DFT results

[PBEsol on HSE06 geometries] wurtzite GaN (P63mc), Cr on Ga's site, charge +1, spin 1, about C3v symmetry, nucleus: Ga with 4 N at 1.93 to 2.00 Å, 3.18 Å from the atom with the most spin, mean of 3 alike: ⁶⁹Ga nuclear quadrupole coupling eQV_zz/h = 17.1 MHz, net spin within the atom's Voronoi cell = 0.008 electrons
[PBE0-D3(BJ)//ωB97X-D3(BJ)] gaseous SnEt2Cl2, name: dichlorodiethyltin (remark: not checked against measurements): vertical IP = 9.51 eV, adiabatic ionization energy = 8.91 eV, EA_ad = 1.12 eV, VDE of the anion = 2.69 eV
[r2SCAN+rVV10] H-covered Si(001)-2×1, band of the bend of SiH bonded to B and two Si (mixed with the rock of BH2 bonded to two Si; the higher in wavenumber of 2 such; one mode per cell) at the reacting site after the step BH3(g) + H* → BH2* + H2(g) (at a surface Si atom), 2.4 nm² cell (remark: the product may have lower forms): band position (harmonic approximation) = 629 cm⁻¹, harmonic wavenumber after deuteration (H → D) = 489 cm⁻¹
[HSE06 on r2SCAN+rVV10 geometries] T-phase (P42/nmc) ZrO2 (110) film with 7 layers of metal ions and vacuum on both sides, indexed on a 3.6 × 3.6 × 5.2 Å cell, bare (remark: not checked against measurements; it may have no barrier to the lower form; only metastable; the k-mesh can miss a band edge): mean electron affinity χ of the two faces, referenced to the bulk conduction band minimum = 3.16 eV
[RPBE//r2SCAN+rVV10] α-cristobalite SiO2(101) with single silanols (one OH per surface Si) at 4.9 per nm², reaction O-AlEt2* + H2O → O-AlEt(OH)* + C2H6 (co-reactant's ligand exchange; following O-H* + AlEt3 → O-AlEt2* + C2H6; the grafted Al is bonded to one O and one OH of the surface), 1.63 nm² cell (remark: not checked against measurements): adsorption energy prior to reaction, negative for binding = -0.63 eV, ΔE_rxn from the separated reactants to the separated products = -1.31 eV, E_rxn at the most stable site found (separated products vs. separated reactants) = -2.00 eV, ΔE_rxn from the separated reactants to the adsorbed products, prior to desorption = -1.17 eV, E_des of the gaseous product = -0.14 eV
[HSE06 on r2SCAN geometries] amorphous InGaZnO4 of low density (5.53 g/cm³), H atom (neighbours Ga at 1.58 Å (which has 3 O); nearest O at 2.44 and 2.61 Å) at an O vacancy holding one H (charge 0; as H on metal; the missing O was bonded to 1 In, 2 Ga and 1 Zn; nearest metals Ga at 1.8 Å, In at 2.5 Å, Ga at 2.6 Å, Zn at 2.6 Å and Zn at 3.3 Å) (remark: not checked against measurements; a learned potential made the glass; it may ionize in a larger cell; this form is never the stable one in HSE06): ¹H isotropic hyperfine coupling constant = 11.1 MHz, ¹H HFCC (smallest-magnitude principal component) = 9.1 MHz, principal value of A(¹H) with the second-largest magnitude = 10.0 MHz, principal value of A(¹H) with the largest magnitude = 14.1 MHz
[PBEsol + transition-state theory with r2SCAN vibrations] CoSi2 (cobalt silicide) (Fm-3m, no. 225), stoichiometric crystal (remark: the same calculation in r2SCAN missed its lab check on diffusion in compounds; a lower path may exist): Ea of the formula-unit net-transport diffusivity (not tracer) at 300 °C = 3.42 eV
[transition-state theory on PBE0-D3(BJ)] gas-phase reaction Ge(NEt2)2 → Ge(NHEt)(NEt2) + C2H4 (remark: not checked against measurements): log10 of the high-pressure-limit unimolecular rate constant k∞ in s⁻¹ at 200 °C = -15.7, log10 of the high-pressure-limit unimolecular rate constant k∞ in s⁻¹ at 300 °C = -10.6, log10 of the high-pressure-limit unimolecular rate constant k∞ in s⁻¹ at 400 °C = -7.0
[PBE0-D3(BJ)//ωB97X-D3(BJ)] capture of a free electron by vapor-phase Ru(CO)(NH3) with dissociation to Ru(CO)⁻ + NH3 (remark: not checked against measurements): 0 K thermochemical limit for the reaction = 0.19 eV
[DFT (r2SCAN)] L12 TaIr3 (Pm-3m), r2SCAN structure: Sharvin conductance per unit area through the (001) plane = 0.560 ×10¹⁵ S/m², Sharvin conductance per unit area through the (110) plane = 0.531 ×10¹⁵ S/m², Sharvin conductance per unit area through the (111) plane = 0.542 ×10¹⁵ S/m²
[rev-vdW-DF2] reaction Rh(acac)(CO)2* → Rh(acac)(CO)* + CO* on Rh(211), acac: acetylacetonate (remark: this method missed its lab check): Ea from the adsorbed reactant = 0.12 eV, transition-state energy referenced to the vapor-phase reactant = -4.00 eV
[DFT (r2SCAN)] amorphous GaZnO_x (Ga/Zn = 5/1), Ga atom (neighbours O at 1.91, 1.92, 2.00 and 2.02 Å; nearest metal Ga at 2.87 Å; 1.79 Å from the defect) with the most spin in its sphere at an O vacancy (charge +1; the missing O was bonded to 2 Ga and 1 Zn; nearest metals Ga at 1.8 Å, Ga at 2.1 Å, Zn at 2.4 Å, Ga at 2.8 Å and Ga at 3.2 Å) (remark: a learned potential made the glass; this form is never the stable one in HSE06): s-channel spin population in the atom's projector augmented-wave sphere = 0.123 electrons, p spin population ρp inside the atom's PAW sphere = 0.067 electrons, d component of the site-projected spin magnetisation (PAW sphere) = 0.005 electrons